{"compound": "an O vacancy with added N near the interface of amorphous Al2O3 on amorphous InGa3Zn2O8", "system": "0.4 Å into the amorphous Al2O3 from interface 2", "method": "DFT-HSE06", "remark": "one site in one model; includes a wider rearrangement of the stack; a lower structure may be missing; the defect moves or rebonds away from this site; an unsure charge correction; not checked against measurements", "binding energy (positive if bound) relative to a free N atom (Fermi level at the VBM of amorphous InGa3Zn2O8) [eV]": 8.79}
{"compound": "an O vacancy with added N near the interface of amorphous HfO2 on amorphous In3GaZn2O8", "system": "0.5 Å into the amorphous In3GaZn2O8 from interface 1", "method": "DFT-HSE06", "remark": "one site in one model; a lower structure may be missing; the passivant doesn't stay bonded at the defect; includes a wider rearrangement of the stack; not checked against measurements", "binding energy (positive if bound) relative to a free N atom (Fermi level at the VBM of amorphous In3GaZn2O8) [eV]": 8.04, "binding energy (positive if bound) relative to a free N atom (Fermi level at mid-gap of amorphous In3GaZn2O8) [eV]": 4.64}
{"compound": "near-interfacial V_O defect with one N atom added, a-Al2O3 on a-InGaZn4O7", "system": "0.2 Å into the amorphous Al2O3 from interface 1", "method": "DFT-HSE06", "remark": "one site in one model; a nearby site is lower; a lower state of another sort isn't counted; a lower structure may be missing; the passivant doesn't stay bonded at the defect; includes a wider rearrangement of the stack; an unsure charge correction; not checked against measurements", "binding energy (positive if bound) relative to a free N atom (Fermi level at the VBM of amorphous InGaZn4O7) [eV]": 5.24}
{"compound": "an O vacancy with added N near the interface of amorphous SiO2 on amorphous InGaZnO4", "system": "0.3 Å into the amorphous SiO2 from interface 1", "method": "DFT-r2SCAN", "remark": "one site in one model; a nearby site is lower; a lower state of another sort isn't counted; the passivant doesn't stay bonded at the defect; includes a wider rearrangement of the stack; an unsure charge correction; its depth differs with its charge; not checked against measurements", "binding energy (positive if bound) relative to a free N atom (Fermi level at the VBM of amorphous InGaZnO4) [eV]": 6.03, "binding energy (positive if bound) relative to a free N atom (Fermi level at mid-gap of amorphous InGaZnO4) [eV]": 3.76}
{"compound": "a regular Ge-Ge bond with added N near the interface of GeO2 on Ge(001)", "system": "1.1 Å into the Ge from interface 1", "method": "HISS", "remark": "one site in one model; not checked against measurements", "binding energy (positive if bound) relative to a free N atom (charge 0 before and after) [eV]": 3.09}
{"compound": "O vacancy plus N close to the interface between monoclinic-phase HfO2(001) and amorphous SiO2", "system": "1.5 Å into the monoclinic HfO2 from interface 1", "method": "DFT-r2SCAN", "remark": "one site in one model; a lower state of another sort isn't counted; not checked against measurements", "binding energy (positive if bound) relative to a free N atom (charge +2 before and after) [eV]": 3.17, "binding energy (positive if bound) relative to a free N atom (Fermi level at mid-gap of monoclinic HfO2) [eV]": 6.23}
{"compound": "an O vacancy with added N near the interface of amorphous La2O3 on amorphous HfO2", "system": "0.5 Å into the amorphous HfO2 from interface 1", "method": "DFT-r2SCAN", "remark": "one site in one model; a lower structure may be missing; includes a wider rearrangement of the stack; not checked against measurements", "binding energy (positive if bound) relative to a free N atom (charge +2 before and after) [eV]": 2.13, "binding energy (positive if bound) relative to a free N atom (Fermi level at the VBM of amorphous La2O3) [eV]": 5.26}
{"compound": "near-interfacial V_O defect with one N atom added, a-HfO2 on a-InGa3Zn2O8", "system": "5.8 Å into the amorphous HfO2 from interface 1", "method": "DFT-HSE06", "remark": "one site in one model; a lower structure may be missing; includes a wider rearrangement of the stack; not checked against measurements", "binding energy (positive if bound) relative to a free N atom (Fermi level at the VBM of amorphous InGa3Zn2O8) [eV]": 8.80, "binding energy (positive if bound) relative to a free N atom (Fermi level at mid-gap of amorphous InGa3Zn2O8) [eV]": 4.51}